{"formula": "cubic Sc₆Al₂N (scandium aluminum nitride)", "sg": "Fm3̄m", "case": "compare: mixture", "xc": "DFT-PBEsol", "PBEsol equilibrium volume [Å3/atom]": 18.81, "formation energy calculated with the PBEsol functional [eV atom⁻¹]": -0.737, "maximum local magnetic moment (PBEsol) [Bohr magnetons]": 0.00}